Calculations on Ir on Nb's site in ferroelectric LiNbO3 (R3c) with DFT (r2SCAN) yield a nearest-neighbor Ir-O distance (charge state +4) of 1.82 angstrom, an off-center distance of the Ir dopant, charge state +4 of 0.16 angstrom, a nearest-neighbor Ir-O distance (charge state +3) of 1.82 angstrom, an off-center distance of the Ir dopant, charge state +3 of 0.14 angstrom, a nearest-neighbor Ir-O distance (charge state +2) of 1.85 angstrom and an off-center distance of the Ir dopant, charge state +2 of 0.12 angstrom.